Computed values

PBEsol predicts that scandium indium aluminum oxide (ScInAl<sub>2</sub>O<sub>6</sub>) in R3 (-1% (0001) biaxial strain) has an energy relative to the unstrained cell of 3.177 meV/atom and a mean in-plane stress, positive in tension of -4.852 GPa.